Simulation summary

Q: What does r2SCAN+rVV10 give for the band of the antisymmetric C-H stretch of CH3 bonded to Si (18 modes per cell) on CH3-functionalized Si(111) surface with one group bonded to each top-layer Si (cell covering 1.2 square nanometres)?
A: The mean harmonic wavenumber weighted by IR intensity is 3108 cm^-1, the Morse-corrected vibrational frequency is 2981 cm^-1 and the ω_harm (D in place of H) is 2300 cm^-1.

Task: estimate the PBEsol result for the band of the rock of CH3 bonded to N (mixed with the bend of OH bonded to Si; umbrella of CH3 bonded to Si; the higher in wavenumber of 2 such; 2 modes per cell) at the reacting site after the step O-H* + SiMe3(NMe2) → O-SiMe2(NMe2)* + CH4 on a-SiO2 (4.1 OH/nm²) (cell covering 1.5 square nanometres) (remark: such values missed their lab check in r2SCAN+rVV10; one small patch, and a learned potential made the glass; the product may have lower forms).
Answer: mean harmonic wavenumber weighted by IR intensity 1281 cm^-1